rVV10 predicts that Sn2S2SeTe (P3m1) has a bulk modulus B0 of 32 GPa.
HISS gives NbCd3 (Pm-3m) a density of states within about 0.2 eV of the Fermi energy of 0.363 states/eV per atom and an avg. Fermi velocity vF of 5.601 10⁵ m/s.
DFT-HSE06 predicts that Sr2CrNbO6 (C2/m) (remark: not the ground state) has a shortest O–neighbor distance in the first coordination shell of 1.969 angstrom and a first-shell O bond distance (max.) of 1.977 angstrom.
HISS predicts that In3Ga2AsBi4 (R3m) (at the lattice parameters of In3Ga2AsSb4) has a calculated E_gap of 0.00 eV.
DFT-r2SCAN gives Ga5PN3Sb (Imm2) a calculated E_gap of 0.00 eV.
RS-DDH gives InGaZnO4 (R3m) a calculated E_gap of 3.43 eV. When InGaZnO4 (R-3m) is measured, the band gap is 3.5 eV (single crystal).
v2-sregTM predicts that TiCrSi3C5 (P3m1) has a total magnetic moment per atom of 0.20 μB/atom.
DFT-PBEsol predicts that Ca3NF3 (Pm-3m) (remark: without LO-TO splitting) has a highest optical phonon frequency at Γ of 366 cm-1.
DFT-HSE06 gives LaHfBiO6 (P312) a calculated direct band gap of 3.772 eV.
DFT-r2SCAN predicts that GdCuOSe (P4/nmm) has a wavenumber of the lowest-lying optical phonon at the Brillouin zone centre (negative if imaginary) of 55.27 cm-1.
HSEsol gives Ti4AgInN2 (P-6m2) a density of states within about 0.2 eV of the Fermi energy of 0.392 states/eV per atom.
DFT-PBEsol gives FeNi2Ag (R-3m) a single-crystal elastic constant C12 of 130.9 GPa, a single-crystal elastic constant C13 of 111.2 GPa, a single-crystal elastic constant C33 of 303.2 GPa, a single-crystal elastic constant C44 of 52.82 GPa, a highest spin moment of any atom of 2.678 μ_B and a Poisson's ratio from the Hill-averaged bulk and shear moduli of 0.337.
MS0 predicts that Ti2ZnN (P6_3/mmc) (+2.4% strain along [1-100], no Poisson relaxation) has a density of states within about 0.2 eV of the Fermi energy of 0.443 states/eV per atom.
DFT-r2SCAN predicts that Al3GaSb4 (P-43m) has an orientation-averaged phonon thermal conductivity at 300 K of 42.48 W/(m·K) and a directionally averaged lattice thermal conductivity at 300 K without isotope scattering of 43.49 W/(m·K).
DFT-HSE06 predicts that rhombohedral GeTe (uniaxially strained by +1% along [11-20]) has a calculated E_gap of 0.71 eV. When unstrained GeTe (R3m) is measured, the optical gap is 0.8 eV (crystalline, approximate absorption edge, probably Burstein-shifted above the true gap).
DFT-HSE06 predicts that SrMgAg2Si2 (P-3m1) has a cell volume per atom of 20.8 A^3/atom.